We ran r2SCAN meta-GGA on neutral N in an interstitial position in Ti₂Al₅ [P1̄] (28-site supercell) and found that its density of states within about 0.4 eV of the Fermi energy is 0.531 states/eV per atom.
We ran EV93 on a film, in (010) orientation, of V₃W₃Cr₂ (thickness ≈ 8 Å, indexed as {110} in the underlying tetragonal cell, Mo substituted for the outermost V) and found that its density of states within about 0.2 eV of the Fermi energy is 0.793 states/eV per atom.